Compound, Space group, System, Method, Remark, Result
amorphous SiO2 with 4.1 OH per nm², -, "C atom (in C4H12N, which has no bond to the surface; bonded to 3 H and C; 2.0 Å below the adsorbate-free surface's top heavy atom) of reacted HNEt2 (turned into C4H12N (with H from the slab, with no bond to the surface)), coverage 0.69 per nm²", r2SCAN ΔSCF on r2SCAN+rVV10 geometries, "not checked against measurements; one small patch, and a learned potential made the glass; the surface is metastable, as it has a lower form; other products may be lower", core-level C 1s binding-energy shift (relative to C bonded to 3 H and C in gaseous HNEt2) -0.16 eV; initial-state part of the C 1s shift (relative to C bonded to 3 H and C in gaseous HNEt2) 0.84 eV; final-state (screening) part of the C 1s shift (relative to C bonded to 3 H and C in gaseous HNEt2) -1.00 eV
the reaction CH3CHCH2* → CH3CHCH* + H* on Si-terminated CoSi2(111), -, -, harmonic transition-state theory on rev-vdW-DF2, this method missed its lab check on barriers; the saddle has no imaginary mode on a rigid slab, "decadic logarithm of the forward rate coefficient in s⁻¹ at 200 °C 6.2; decadic logarithm of the forward rate coefficient in s⁻¹ at 300 °C 7.3; decadic logarithm of the forward rate coefficient in s⁻¹ at 400 °C 8.0; log10 of the site-normalized backward rate constant in s⁻¹ at unit coverages, 300 °C 3.5; log10 of the reaction probability per gas-surface collision at 300 °C -5.1"
tetragonal thallium monotelluride, I4/mcm, r2SCAN-optimized geometry, HSE06 + Boltzmann transport with a constant relaxation time, "the same calculation in r2SCAN missed its lab check on Hall coefficients for a constant mean free path; without dispersion, so weakly bound layers or chains may lie too far apart; a component's sign depends on the scattering that is assumed; so anisotropic that a polycrystal's value can lie far from the mean", "weak-field ordinary Hall coefficient at 295 K with the magnetic field along the a axis -7.74 ×10⁻¹⁰ m³/C; initial slope dρ_H/dB of the ordinary Hall resistivity at 295 K for B ∥ c (negative if electron-like) 29.3 ×10⁻¹⁰ m³/C; ordinary RH at 295 K (low-field limit, directional average, negative if electron-like) 4.62 ×10⁻¹⁰ m³/C"
Ti in fcc Cu (at the Σ3 (111)[1-10] coherent twin STGB), -, "substitutional at Cu site, 6.02 solute atoms/nm²", LAK + Landauer transport, the same calculation in r2SCAN missed its lab check on pure metals' clean boundaries; the solute hardly binds there; the solute's site lies off the boundary plane; may not be converged, solute contribution to the specific grain boundary resistance 0.833 fΩ m²; resistance-area product 0.859 fΩ m²; average reflection probability R 48.9 %; Landauer conductance per unit area 0.5701 ×10¹⁵ S/m²
antiferroelectric PZO, -, "substitutional yttrium impurity at the lead site, Wyckoff letter h, multiplicity 4, 8-fold coordinated by O, mean bond length 2.73 Å", r²SCAN, -, "nearest-neighbour distance dNN of Y (neighbour: O), charge +1 2.34 Å; Y off-site displacement, q = +1 0.13 Å; nearest-neighbour distance dNN of Y (neighbour: O), charge -1 2.25 Å; Y off-site displacement, q = -1 0.13 Å"
amorphous InGaZnO4 with a surface OH density of 6.9 nm⁻², -, "C atom (bonded to 3 H and Al; C-Al 1.97 Å) of intact adsorbed AlMe3, adsorbed at an areal density of 0.86/nm²", PBEsol ΔSCF on r2SCAN+rVV10 geometries, "its lab check passed, but had no case like this; one small patch, and a learned potential made the glass; the surface is metastable, as it has a lower form; at best metastable, as a reacted form is lower", "C 1s core-level binding energy (CLBE, from the surface's pre-adsorption vacuum level, aligned to one measured peak) 287.74 eV"
cubic aluminum, Fm-3m, "free-standing 0.75 nm diameter [111] nanowire, 19 atoms/cell", PBEsol on rescaled r2SCAN geometries, -, Fermi-level DOS per atom 0.395 states/(eV atom)
the reaction Si3H8* → SiH3SiH2* + SiH3* on Si-terminated C49-TiSi2(021) (axes a < c < b), -, -, rev-vdW-DF2, this method missed its lab check; an adsorbate has partly split; further bonds break past the saddle, "intrinsic activation energy of the surface step, from the adsorbed reactant 0.16 eV"
reaction CH2NH2* → CH2* + NH2* on Mo/Si-terminated tetragonal MoSi2(110), -, -, harmonic transition-state theory on rev-vdW-DF2, this method missed its lab check on barriers, "decadic logarithm of the forward rate coefficient in s⁻¹ at 200 °C 1.9; decadic logarithm of the forward rate coefficient in s⁻¹ at 300 °C 4.0; decadic logarithm of the forward rate coefficient in s⁻¹ at 400 °C 5.4; log10 of the site-normalized backward rate constant in s⁻¹ at unit coverages, 300 °C -3.0"
the gas-phase reaction TeH(OSiMe3) → TeH + OSiMe3, -, -, r2SCAN-D4//PBE0-D3(BJ), not checked against measurements; spin-orbit coupling is treated only roughly, "bond dissociation enthalpy, ΔH_298 240.4 kJ mol⁻¹"
"2D NbOBr2 (monolayer, NbOI2 prototype)", -, "+4% biaxial strain, nonpolar reference structure in the polar cell", GGA-PBEsol, not checked against measurements, energy change on going from the polar form to this one 296.05 meV per 8-atom cell
O vacancy with 2 La substituting for 2 neighboring Hf near the a-HfO2/a-In2O3 interface, -, "in the amorphous HfO2, 5.4 Å away from interface 1", HSE, one site in one model, "total spin moment in charge state +1 1 μB; largest atomic Hirshfeld spin population, on O, charge state +1 0.53 μB"
the aqueous equilibrium [V(H2O)6]²⁺ ⇌ [V(OH)(H2O)5]⁺ + H⁺, -, -, PBE0-D3(BJ)/SMD//B3LYP-D4 with 12 explicit outer waters, the same calculation in ωB97M-V/SMD missed its lab check; the method's mean absolute error on like measurements is 2.2 log units, acidity constant pK_a at 25 °C 6.5
aqueous-phase Si–F bond breaking induced by the OH⁻ ion in Si(SiH3)3–F (model cluster for halogen-etched silicon), -, "no further explicit waters, etchant at 1 mol/L, associative path", PBE0-D3(BJ)/SMD//B3LYP-D4, "this method missed its lab check; with so few waters the separated reactants lie too high, so the etchant seems too reactive", activation free energy at 25 °C (largest rise from the reactants or any earlier minimum) 32.1 kJ mol⁻¹; lg(k/s⁻¹) per bond from Eyring theory at 25 °C and c(etchant) = 1 mol/L 7.2
CH2F2 adsorbed on OH-terminated amorphous HfO2 (6.7 OH nm⁻²), -, "molecular adsorption, coverage 0.84 nm⁻²", r2SCAN+rVV10, "one small patch, and a learned potential made the glass", "q_ads (Bader, net) -0.03 e; VL shift upon adsorption -0.21 eV"
polar o-HfO2 with 6.25% of the cations replaced by Ca and 3.12% of the O sites left vacant as compensation, -, "single-domain (111) epitaxial film at -2% in-plane biaxial strain, single Hf30Ca2O62 SQS, 1 ∥ long axis, 3 ∥ polarization defined relative to the fluorite phase", r²SCAN, not checked against measurements, elastic stiffness constant C11 398 GPa; elastic stiffness constant C22 389 GPa; elastic stiffness constant C33 392 GPa; elastic stiffness constant C23 134 GPa; elastic stiffness constant C13 132 GPa; elastic stiffness constant C12 164 GPa
wurtzite GaN co-doped with Mg (12.5% of cation sites) and Hf (12.5% of cation sites), -, "unstressed, disorder represented by a single Ga36Mg6Hf6N48 quasirandom cell", GGA-PBEsol, not checked against measurements, piezoelectric coupling coefficient kt^2 6.8 %
coincidence interface of Mo(110) with N-terminated TiN(111), -, "14:13 coincidence cell, rotation angle 0.8°, TiN strained by 0.2% and -2.7%", GGA-PBEsol, not checked against measurements; an idealized interface, "work of cleavage in Mo, interfacial layer retained at the interface 5.98 J/m2"
monoclinic HZO, Pc, "interstitial manganese (Mn_{i}) diffusion, an ordered alloy, path: the lowest for long-range travel along one line, charge 0", r²SCAN, a change of spin could lower the barrier; a rival form or path lies close; not checked against measurements, activation volume for migration (positive when the barrier increases with pressure) 4.7 Å³
gas-phase dissociative ionization e⁻ + Ge(NHMe)4 → Ge(NHMe)3 + NHMe⁺ (rearranged) + 2 e⁻, -, -, B2GP-PLYP-D3(BJ)//ωB97X-D3(BJ), not checked against measurements, thermochemical threshold at 0 K 9.40 eV
H2O2 + Ge(OH)(GeH3)3 reaction yielding H2O + Ge(OH)(GeH3)2(OGeH3) in water, -, "1 mol dm⁻³ in pure water, undissociated forms, no explicit solvent", ωB97M-V/C-PCM//B3LYP-D4, checked against only a few measurements, ΔG at 25 °C -358.4 kJ mol⁻¹
gaseous MoOCl(NEtMe), -, name: chloro(ethylmethylamido)oxomolybdenum, ωB97M-V//ωB97X-D3(BJ), a ground state's spin is unsure, ground state multiplicity M 3
Cl on Se's site in free-standing monolayer 1T-ZrSe2, -, -, rev-vdW-DF2, -, preferred charge state when the Fermi level lies at the middle of the band gap 1 e
gaseous GeCl(NH2)3⁻, -, "doublet, anion of: triaminochlorogermane", ωB97X-D3(BJ), -, zero point energy (ZPE) 2.133 eV
"Sc-doped t-Hf0.5Zr0.5O2 (P42/nmc) with 6.25% cation substitution, 1.56% charge-compensating and 3.12% uncompensated O vacancies per O site", -, "unstressed, disorder represented by a single Hf15Zr15Sc2O61 quasirandom cell", DFT-LDA, not checked against measurements, "smallest pseudocubic lattice constant 5.014 Å; pseudocubic lattice parameter bpc, with apc ≤ bpc ≤ cpc 5.016 Å; length of the longest pseudocubic cell edge 5.081 Å"
gaseous SbH2(SH), -, name: dihydrido(sulfanyl)antimony, ωB97X-D3(BJ), -, Sb partial atomic charge (Hirshfeld) 0.23 e; Hirshfeld charge per terminal H on the central Sb atom -0.05 e; Hirshfeld partial charge of the hydrosulfido ligand -0.12 e
"Si(100)-(2×1), with one Cl on each dimer atom", -, "C atom (in C4H10AlO; bonded to H, O and 2 C) of reacted AlMe2(OiPr) (split into C4H10AlClO (with Cl from the slab, with no bond to the surface) and CH3 (on Si)), coverage 0.85 per nm²", r2SCAN ΔSCF on r2SCAN+rVV10 geometries, not checked against measurements; other products may be lower, "ΔEB(C 1s) relative to C bound to H, O and 2 C in the free Me2Al(OiPr) molecule -0.75 eV; initial-state part of the C 1s shift (relative to C bonded to H, O and 2 C in gaseous AlMe2(OiPr)) 0.35 eV; final-state (screening) part of the C 1s shift (relative to C bonded to H, O and 2 C in gaseous AlMe2(OiPr)) -1.10 eV"
OH-terminated amorphous Ta2O5 (4.7 OH nm⁻²), -, "reaction O-H* + MoCl5 → O-MoCl4* + HCl at a full inhibitor layer of acetylacetone (enol) (bound by Hacac + OH* → C5H7O2* + H2O; 3.1 per nm²), less one molecule per cell,, simulation cell cross-section 1.27 nm²", r2SCAN+rVV10, one patch of a glass that a learned potential made; the slab has a lower form, "qB(reacting O, TS) from Bader charge analysis -1.09 e; qB(reacting H, TS) from Bader charge analysis 0.52 e; qB(reacting Mo, TS) from Bader charge analysis 2.22 e; qB(reacting Cl, TS) from Bader charge analysis -0.52 e"
hexagonal LaAu2, P6/mmm, -, r2SCAN + Boltzmann transport with electron-phonon scattering, this method missed its lab check on Hall coefficients for a constant mean free path; the lattice has imaginary phonons at 295 K in one or more functionals; the phonons aren't converged, "weak-field ordinary Hall coefficient at 295 K with the magnetic field along the a axis 0.163 ×10⁻¹⁰ m³/C; initial slope dρ_H/dB of the ordinary Hall resistivity at 295 K for B ∥ c (negative if electron-like) 0.479 ×10⁻¹⁰ m³/C; ordinary RH at 295 K (low-field limit, directional average, negative if electron-like) 0.269 ×10⁻¹⁰ m³/C; Hall mobility μH limited by electron-phonon scattering (T = 295 K, from orientationally averaged quantities) 0.83 cm² V⁻¹ s⁻¹"
amorphous SiC:H dielectric whose H atomic fraction is 42% (represented by Si40C44H60), -, "reaction Si-CH3 + H2O → Si-OH + CH4 of one molecule with one Si-CH3 bond, at one 1.88 Å bond picked for a low transition state, with the attacked Si bonded to 2 C and 2 Si, and the leaving C to 3 H and 1 Si at angles of 108°, 109° and 114° to the bond", PBE0-D3(BJ) on r2SCAN+rVV10 geometries, the glass is a bond-switching model, "calculated Γ-point band gap of the cell before the molecule is introduced 4.35 eV; calculated band gap Eg of the simulation cell (Γ point, pre-reactive complex) 4.36 eV; calculated transition-state band gap at Γ 4.27 eV; calculated Eg (supercell, Γ, product state) 4.40 eV"
interstitial H in amorphous Ga-Zn oxide (Ga:Zn = 1:1), -, 162-atom sample no. 6, DD-PBE0 + transition-state theory with r2SCAN prefactors, "a learned potential made the glass; the activation energy is too high, to judge by measurements", "log10 of the defect diffusion coefficient in cm²/s at 100 °C, with the Fermi level at the CBM and trapping at charge -1 -23.3; log10 of the defect diffusion coefficient in cm²/s at 200 °C, with the Fermi level at the CBM and trapping at charge -1 -18.7; log10 of the defect diffusion coefficient in cm²/s at 300 °C, with the Fermi level at the CBM and trapping at charge -1 -15.7; log10 of the defect diffusion coefficient in cm²/s at 400 °C, with the Fermi level at the CBM and trapping at charge -1 -13.6"
Sr-site-substituted SrTiO3 in the perovskite structure (1 Mg per 8 f.u.), -, "stress-free, space group Amm2", r2SCAN+rVV10, not checked against measurements, effective co-ordination number of magnesium 5; Δr_max(Mg) from the ideal site 0.99 Å; mean Ti–X distance (X = bonded atom) 1.937 Å; shortest bond distance involving titanium 1.833 Å; effective co-ordination number of titanium 5.5; Δr_max(Ti) from the ideal site 0.21 Å